r²SCAN+rVV10 predicts that hafnium germanate (001)/Ba2ZrS4(001) has a W_sep of 0.91 J/m², a shortest interatomic distance across the interface of 2.71 angstrom and an interfacial dipole shift of 1.53 eV. r²SCAN+rVV10 predicts that Amm2 BaTiO3(010) on Pnma LaRhO3(001) has a W_sep of 3.00 J/m², a shortest interatomic distance across the interface of 2.04 angstrom and an interfacial dipole shift of -0.16 eV. r²SCAN+rVV10 predicts that a bilayer of SnI4O12 has a work of separation W_sep of 0.683 J/m², an interlayer shear force constant per unit area of 49.6 GPa/nm and a vertical gap between the layers' outermost atomic centres of 1.039 angstrom. r²SCAN+rVV10 gives P-3m1 Nd2O2S(01-11) on P-3m1 BaMg2P2(0001) a W_sep of 0.94 J/m², a shortest interatomic distance across the interface of 1.92 angstrom and an interfacial dipole shift of -0.35 eV. r²SCAN+rVV10 gives Fm-3m Ag(111) on P63/mmc Na3As(0001) (remark: this method failed a lab check: work of separation) a W_sep of 0.68 J/m². r²SCAN+rVV10 gives P-62m Pd2Ge(10-10) on Fm-3m HfN(100) a W_sep of 2.70 J/m², a shortest interatomic distance across the interface of 2.19 angstrom and a work function of the film minus that of the substrate of 2.56 eV. r²SCAN+rVV10 gives lanthanum hexaboride (111)/vanadium(100) a W_sep of 2.83 J/m², a shortest interatomic distance across the interface of 2.07 angstrom and a work function of the film minus that of the substrate of 0.09 eV. r²SCAN+rVV10 predicts that indium tantalate (11-1)/Ag2BaGeS4(001) has a W_sep of 0.66 J/m², a shortest interatomic distance across the interface of 2.37 angstrom and an interfacial dipole shift of 0.19 eV. r²SCAN+rVV10 gives InGaP2(100) [zincblende (110)]/zirconium molybdate (001) a W_sep of 0.62 J/m², a shortest interatomic distance across the interface of 1.97 angstrom and an interfacial dipole shift of 0.08 eV. r²SCAN+rVV10 predicts that P6/mmm LaGa2(0001) on P63/mmc CrSb(0001) has a W_sep of 3.11 J/m², a shortest interatomic distance across the interface of 3.21 angstrom and a work function of the film minus that of the substrate of -1.38 eV. r²SCAN+rVV10 gives rhombohedral gallium oxide (0001)/indium arsenide (111)A a W_sep of 0.97 J/m², a shortest interatomic distance across the interface of 2.35 angstrom and an interfacial dipole shift of 0.06 eV. r²SCAN+rVV10 gives P63/mmc Hf(10-10) on Cmcm ScSi(001) a W_sep of 2.84 J/m², a shortest interatomic distance across the interface of 2.60 angstrom and a work function of the film minus that of the substrate of 0.26 eV. r²SCAN+rVV10 gives hafnium trisulfide (001)/polar orthorhombic zirconia(110) a W_sep of 0.58 J/m², a shortest interatomic distance across the interface of 2.94 angstrom and an interfacial dipole shift of -0.50 eV. r²SCAN+rVV10 predicts that neodymium oxytelluride (103)/lead fluoride (110) has a W_sep of 0.86 J/m², a shortest interatomic distance across the interface of 2.27 angstrom and an interfacial dipole shift of 0.78 eV. r²SCAN+rVV10 gives magnesium metagermanate (110)/silver aluminum sulfide (101) a W_sep of 0.90 J/m², a shortest interatomic distance across the interface of 1.85 angstrom and an interfacial dipole shift of -1.74 eV. r²SCAN+rVV10 gives ruthenium aluminide (100)/SrAu2O4(101) (remark: this method failed a lab check: work of separation) a W_sep of 3.34 J/m². r²SCAN+rVV10 gives rhodium(111)/Ba2ZrS4(001) (remark: this method failed a lab check: work of separation) a W_sep of 1.73 J/m². r²SCAN+rVV10 gives P63/mmc YCuO2(11-20) on P63mc GaN(0001)A a W_sep of 2.38 J/m², a shortest interatomic distance across the interface of 1.88 angstrom and an interfacial dipole shift of 0.36 eV. r²SCAN+rVV10 predicts that Ir4Si5(001)/antimony trisulfide (100) (remark: this method failed a lab check: work of separation) has a W_sep of 1.02 J/m². r²SCAN+rVV10 predicts that potassium selenide (110)/bismuth tantalate (010) has a W_sep of 0.83 J/m², a shortest interatomic distance across the interface of 2.55 angstrom and an interfacial dipole shift of 0.61 eV. r²SCAN+rVV10 gives I4/mcm Co2B(101) on I4/m Zr5Te4(110) a W_sep of 2.20 J/m², a shortest interatomic distance across the interface of 2.48 angstrom and a work function of the film minus that of the substrate of 1.12 eV. r²SCAN+rVV10 gives P63/m Nb3Se4(10-10) on Pnma Co2Si(100) a W_sep of 2.42 J/m², a shortest interatomic distance across the interface of 2.27 angstrom and a work function of the film minus that of the substrate of -0.49 eV. r²SCAN+rVV10 gives molybdenum disilicide (001)/germanium monosulfide (100) (remark: this method failed a lab check: work of separation) a W_sep of 0.97 J/m². r²SCAN+rVV10 predicts that LuIr2(111)/MgSe2(100) (remark: this method failed a lab check: work of separation) has a W_sep of 3.00 J/m². r²SCAN+rVV10 predicts that hexagonal boron nitride (0001)/cadmium cyanamide (01-12) has a W_sep of 0.40 J/m², a shortest interatomic distance across the interface of 2.90 angstrom and an interfacial dipole shift of -0.40 eV. r²SCAN+rVV10 predicts that Rh(001) on Ti2N(111) (anti-rutile structure) (remark: this method failed its lab check) has a W_sep of 4.52 J/m², a work of adhesion (limited to the metal's work of cohesion) of 4.52 J/m² and a wetting angle θ of 62 degrees. r²SCAN+rVV10 gives gadolinium oxide (110)/lithium selenide (110) a W_sep of 1.09 J/m², a shortest interatomic distance across the interface of 1.80 angstrom and an interfacial dipole shift of -1.90 eV. r²SCAN+rVV10 predicts that lithium(111)/magnesium tetraboride (100) (remark: this method failed a lab check: work of separation) has a W_sep of 1.82 J/m². r²SCAN+rVV10 gives Pt3Te4(0001)/PdCoO2(01-12) a W_sep of 0.85 J/m², a shortest interatomic distance across the interface of 2.51 angstrom and a work function of the film minus that of the substrate of -0.31 eV. r²SCAN+rVV10 predicts that calcium titanium silicate (100)/BaPdS2(010) has a W_sep of 0.53 J/m², a shortest interatomic distance across the interface of 2.72 angstrom and an interfacial dipole shift of 0.66 eV. r²SCAN+rVV10 predicts that the interface between calcium(111) and lithium metasilicate-type lithium metasilicate (100) (remark: this method failed its lab check) has a W_sep of 0.56 J/m², a work of adhesion (limited to the metal's work of cohesion) of 0.56 J/m² and a wetting angle θ of 91 degrees. r²SCAN+rVV10 predicts that palladium diarsenide (110)/nickel nitride (10-11) has a W_sep of 3.22 J/m², a shortest interatomic distance across the interface of 2.27 angstrom and a work function of the film minus that of the substrate of 0.33 eV.